First-principles data

LAK on r2SCAN geometries predicts that an O atom (neighbours Zn at 1.90 Å (which has 4 O), In at 2.04 Å (4 O), In at 2.15 Å (5 O); 2.36 Å from the defect) at an O vacancy with one H 4.1 Å away (charge 0; as H on metal; the missing O was bonded to 2 In and 1 Zn; the metals nearest to the vacant site are In at 1.8 Å, In at 1.9 Å, Zn at 2.2 Å, Zn at 2.5 Å and In at 3.5 Å) in reduced-density amorphous InGaZnO₄ (ρ = 5.24 g cm⁻³) (remark: a learned potential made the glass; this form is never the stable one in HSE06) has a s-orbital spin population in the atom's PAW sphere of 0.005 electrons and an on-site p spin magnetisation within the PAW radius of 0.083 electrons.